First-principles data

An O atom (neighbours Zn at 2.04 Å (which has 4 O), Zn at 2.05 Å (4 O), Zn at 2.13 Å (4 O), In at 2.16 Å (5 O); 3.33 Å from the defect) at an O vacancy holding one H (charge +1; as H on metal; the missing O was bonded to 2 Ga and 1 Zn; nearest metals Ga at 1.9 Å, Zn at 2.7 Å, Ga at 3.1 Å, Zn at 3.2 Å and Ga at 3.3 Å) in low-density a-InGaZnO<sub>4</sub> (ρ = 5.24 g/cm³) was studied in HSE06 on r2SCAN geometries (remark: such values missed their lab check; a learned potential made the glass; the sign means little, as η is near 1), where its NQCC C_Q for ¹⁷O equals -2.23 MHz and its asymmetry parameter of the nuclear quadrupole interaction equals 0.89.

Within HSE06 on r2SCAN geometries, an O atom (bonded to 4 Ga; to 3 Ga without the defect; 3.80 Å from the defect) at an O vacancy holding two H (charge 0; as two H on metals; the missing O was bonded to 3 Ga; nearest metals Ga at 1.7 Å, Ga at 1.9 Å, Ga at 2.1 Å, Ga at 2.9 Å and Ga at 3.2 Å) in Ga<sub>2</sub>O<sub>3</sub> in the amorphous phase (remark: such values missed their lab check; a learned potential made the glass) is found to have a NQCC C_Q for ¹⁷O of -3.43 MHz.

Within HSE06 on r2SCAN geometries, an O atom (bonded to 2 In and 1 Zn; 3.16 Å from the defect) at an O vacancy (charge 0; the missing O was bonded to 4 In; nearest metals In at 1.7 Å, In at 1.9 Å, In at 2.4 Å, In at 2.7 Å and In at 3.6 Å) in amorphous In-Ga-Zn oxide (In:Ga:Zn = 2:1:1) (remark: such values missed their lab check; a learned potential made the glass) is found to have a NQCC C_Q for ¹⁷O of 5.35 MHz.

Within r2SCAN, an O atom (bonded to 2 In and 1 Ga; 3.22 Å from the defect) at interstitial H (charge -1; as a hydroxyl; nearest metals Ga at 2.3 Å, In at 2.7 Å, Ga at 2.9 Å, In at 2.9 Å and Ga at 2.9 Å) in amorphous InGaZnO_x (In/Ga/Zn molar ratio 2/2/1) (remark: such values missed their lab check; a learned potential made the glass; metals trap two of the electrons, and in HSE06 such forms are almost never as stable as charge +1) is found to have a NQCC C_Q for ¹⁷O of -2.70 MHz and an asymmetry parameter of the nuclear quadrupole interaction of 0.82.

Within LAK on r2SCAN geometries, an O atom (bonded to 2 In and 1 Ga; 3.23 Å from the defect) at interstitial H (charge -1; as a hydroxyl; nearest metals Zn at 2.4 Å, In at 2.5 Å, In at 2.5 Å, In at 2.6 Å and In at 2.9 Å) in amorphous InGaZnO_x (In/Ga/Zn molar ratio 2/3/1) (remark: such values missed their lab check; a learned potential made the glass; metals trap two of the electrons, and in HSE06 such forms are almost never as stable as charge +1; includes a lasting rearrangement of the glass) is found to have a NQCC C_Q for ¹⁷O of 4.44 MHz.

An O atom (bonded to 1 In and 3 Zn at 1.99 to 2.24 Å) in amorphous InGaZnO_x (In/Ga/Zn molar ratio 2/1/2) (undefected host, quenched structure no. 3) was studied in r2SCAN (remark: such values missed their lab check; a learned potential made the glass), where its NQCC C_Q for ¹⁷O equals -3.55 MHz and its asymmetry parameter of the nuclear quadrupole interaction equals 0.44.

An O atom (bonded to 3 Ga; 3.63 Å from the defect) at interstitial H (charge -1; as a hydroxyl; nearest metals Zn at 2.4 Å, In at 2.7 Å, In at 2.8 Å, Ga at 2.8 Å and Ga at 3.0 Å) in amorphous InGaZnO_x (In/Ga/Zn molar ratio 1/3/2) was studied in LAK on r2SCAN geometries (remark: such values missed their lab check; a learned potential made the glass; it may ionize in a larger cell; metals trap two of the electrons, and in HSE06 such forms are almost never as stable as charge +1), where its NQCC C_Q for ¹⁷O equals 3.55 MHz.

An O atom (bonded to 3 In; to 4 In without the defect; 3.30 Å from the defect) at an O vacancy (charge 0; the missing O was bonded to 2 In and 1 Ga; nearest metals Ga at 1.6 Å, In at 2.2 Å, In at 2.6 Å, Ga at 3.0 Å and In at 3.6 Å) in indium gallium oxide (amorphous, 3 In per 1 Ga) was studied in HSE06 on r2SCAN geometries (remark: such values missed their lab check; a learned potential made the glass), where its NQCC C_Q for ¹⁷O equals 3.73 MHz.

Within r2SCAN, an O atom (bonded to 3 In and 1 Zn; 2.80 Å from the defect) at interstitial H (charge -1; as H on metal; nearest metals In at 1.8 Å, In at 2.2 Å, Ga at 2.9 Å, In at 3.0 Å and Zn at 3.7 Å) in amorphous InGaZnO_x (In/Ga/Zn molar ratio 3/1/1) (remark: such values missed their lab check; a learned potential made the glass; usually not the lowest form at this charge; includes a lasting rearrangement of the glass; the sign means little, as η is near 1) is found to have a NQCC C_Q for ¹⁷O of -2.08 MHz and an asymmetry parameter of the nuclear quadrupole interaction of 0.95.

An O atom (bonded to 3 Ga at 1.81 to 2.18 Å) in gallium zinc oxide (amorphous, 5 Ga per 1 Zn) (undefected host, quenched structure no. 2) was studied in r2SCAN (remark: such values missed their lab check; a learned potential made the glass), where its NQCC C_Q for ¹⁷O equals -4.72 MHz and its asymmetry parameter of the nuclear quadrupole interaction equals 0.55.

An O atom (bonded to 2 In and 2 Zn; 3.91 Å from the defect) at an O vacancy holding two H (charge 0; as two H on metals; the missing O was bonded to 1 In, 1 Ga and 2 Zn; nearest metals In at 1.9 Å, Zn at 2.4 Å, Zn at 2.4 Å, Ga at 2.7 Å and Zn at 3.4 Å) in amorphous InGaZnO_x (In/Ga/Zn molar ratio 1/1/2) was studied in r2SCAN (remark: such values missed their lab check; a learned potential made the glass; includes a lasting rearrangement of the glass), where its NQCC C_Q for ¹⁷O equals -2.95 MHz and its asymmetry parameter of the nuclear quadrupole interaction equals 0.82.

An O atom (bonded to 1 In and 2 Ga at 1.83 to 2.11 Å) in indium gallium oxide (amorphous, 1 In per 1 Ga) (undefected host, quenched structure no. 1) was studied in r2SCAN (remark: such values missed their lab check; a learned potential made the glass), where its NQCC C_Q for ¹⁷O equals 5.83 MHz and its asymmetry parameter of the nuclear quadrupole interaction equals 0.47.

Within r2SCAN, an O atom (bonded to 1 In, 1 Ga and 1 Zn at 1.80 to 2.14 Å) in amorphous In-Ga-Zn oxide (In:Ga:Zn = 1:3:6) (defect-free, quenched sample 2) (remark: such values missed their lab check; a learned potential made the glass) is found to have a NQCC C_Q for ¹⁷O of 5.24 MHz and an asymmetry parameter of the nuclear quadrupole interaction of 0.41.

An O atom (bonded to 1 Ga and 2 Zn; 3.49 Å from the defect) at an O vacancy holding one H (charge +1; as H on metal; the missing O was bonded to 4 Zn; nearest metals Zn at 2.1 Å, Zn at 2.3 Å, Zn at 2.4 Å, Zn at 2.6 Å and Zn at 3.3 Å) in amorphous InGaZnO_x (In/Ga/Zn molar ratio 1/1/4) was studied in LAK on r2SCAN geometries (remark: such values missed their lab check; a learned potential made the glass; includes a lasting rearrangement of the glass), where its NQCC C_Q for ¹⁷O equals 4.25 MHz.

Within r2SCAN with semicore states, an O atom (bonded to 3 Ga at 1.85 to 1.94 Å) in amorphous InGaZnO_x (In/Ga/Zn molar ratio 1/4/1) (undefected host, quenched structure no. 2) (remark: such values missed their lab check; a learned potential made the glass) is found to have a NQCC C_Q for ¹⁷O of 5.58 MHz.

Within LAK on r2SCAN geometries, an O atom (neighbours Zn at 1.96 Å (which has 4 O), In at 2.07 Å (5 O), In at 2.12 Å (5 O); 2.57 Å from the defect) at interstitial H (charge -1; as H on metal; nearest metals Zn at 1.7 Å, In at 1.8 Å, Zn at 2.7 Å, Zn at 2.8 Å and Zn at 2.8 Å) in indium zinc oxide (amorphous, 1 In per 1 Zn) (remark: such values missed their lab check; a learned potential made the glass; usually not the lowest form at this charge) is found to have a NQCC C_Q for ¹⁷O of 5.65 MHz and an asymmetry parameter of the nuclear quadrupole interaction of 0.52.

An O atom (bonded to 2 In and 2 Zn; 3.59 Å from the defect) at an O vacancy holding one H (charge -1; as H on metal; the missing O was bonded to 2 In and 2 Ga; nearest metals In at 1.5 Å, Zn at 1.7 Å, In at 2.3 Å, Ga at 2.8 Å and Ga at 3.7 Å) in amorphous In-Ga-Zn oxide (In:Ga:Zn = 4:2:3) was studied in HSE06 on r2SCAN geometries (remark: such values missed their lab check; a learned potential made the glass; metals trap two of the electrons, and in HSE06 such forms are almost never as stable as charge +1), where its NQCC C_Q for ¹⁷O equals -2.27 MHz.

Within r2SCAN, an O atom (bonded to 2 Ga and 1 Zn; 3.81 Å from the defect) at interstitial H (charge -1; as H on metal; nearest metals Zn at 1.6 Å, Zn at 1.9 Å, Ga at 2.2 Å, Ga at 3.0 Å and Ga at 3.1 Å) in gallium zinc oxide (amorphous, 1 Ga per 1 Zn) (remark: such values missed their lab check; a learned potential made the glass; usually not the lowest form at this charge) is found to have a NQCC C_Q for ¹⁷O of 4.75 MHz and an asymmetry parameter of the nuclear quadrupole interaction of 0.31.

An O atom (bonded to 1 In, 1 Ga and 1 Zn at 1.82 to 2.16 Å) in amorphous In-Ga-Zn oxide (In:Ga:Zn = 5:1:3) (defect-free, quenched sample 1) was studied in r2SCAN with semicore states (remark: such values missed their lab check; a learned potential made the glass), where its NQCC C_Q for ¹⁷O equals 5.48 MHz.

An O atom (bonded to 2 In, 1 Ga and 1 Zn at 2.00 to 2.12 Å) in amorphous InGaZnO_x (In/Ga/Zn molar ratio 1/2/1) (undefected host, quenched structure no. 2) was studied in r2SCAN (remark: such values missed their lab check; a learned potential made the glass), where its NQCC C_Q for ¹⁷O equals -2.65 MHz and its asymmetry parameter of the nuclear quadrupole interaction equals 0.73.

Within r2SCAN, an O atom (bonded to 4 In; 3.55 Å from the defect) at interstitial H (charge +1; as a hydroxyl; nearest metals In at 2.6 Å, In at 2.6 Å, In at 2.9 Å, In at 3.2 Å and Ga at 3.4 Å) in indium gallium oxide (amorphous, 2 In per 1 Ga) (remark: such values missed their lab check; a learned potential made the glass) is found to have a NQCC C_Q for ¹⁷O of -2.13 MHz and an asymmetry parameter of the nuclear quadrupole interaction of 0.22.

An O atom (bonded to 1 Ga and 3 Zn; 3.37 Å from the defect) at interstitial H (charge +1; as a hydroxyl; nearest metals Zn at 2.3 Å, Zn at 2.4 Å, Zn at 2.5 Å, Zn at 2.7 Å and Zn at 2.7 Å) in gallium zinc oxide (amorphous, 1 Ga per 5 Zn) was studied in LAK on r2SCAN geometries (remark: such values missed their lab check; a learned potential made the glass; includes a lasting rearrangement of the glass), where its NQCC C_Q for ¹⁷O equals -3.04 MHz.

Within r2SCAN, an O atom (bonded to 4 In at 2.15 to 2.34 Å) in In<sub>2</sub>O<sub>3</sub> in the amorphous phase (undefected host, quenched structure no. 3) (remark: such values missed their lab check; a learned potential made the glass) is found to have a NQCC C_Q for ¹⁷O of 1.77 MHz and an asymmetry parameter of the nuclear quadrupole interaction of 0.75.

Within HSE06 on r2SCAN geometries, an O atom (bonded to 3 In; 3.10 Å from the defect) at an O vacancy (charge +2; the missing O was bonded to 2 In, 1 Ga and 1 Zn; nearest metals In at 2.1 Å, In at 2.3 Å, Ga at 2.4 Å, Zn at 2.9 Å and Ga at 3.3 Å) in amorphous InGaZnO_x (In/Ga/Zn molar ratio 3/1/2) (remark: such values missed their lab check; a learned potential made the glass; includes a lasting rearrangement of the glass; the sign means little, as η is near 1) is found to have a NQCC C_Q for ¹⁷O of 4.41 MHz.

An O atom (bonded to 3 Ga; 3.14 Å from the defect) at an O vacancy (charge +2; the missing O was bonded to 1 In and 3 Ga; nearest metals In at 2.0 Å, Ga at 2.2 Å, Ga at 2.4 Å, Ga at 2.8 Å and Ga at 3.3 Å) in indium gallium oxide (amorphous, 1 In per 5 Ga) was studied in r2SCAN (remark: such values missed their lab check; a learned potential made the glass; includes a lasting rearrangement of the glass), where its NQCC C_Q for ¹⁷O equals 6.79 MHz and its asymmetry parameter of the nuclear quadrupole interaction equals 0.50.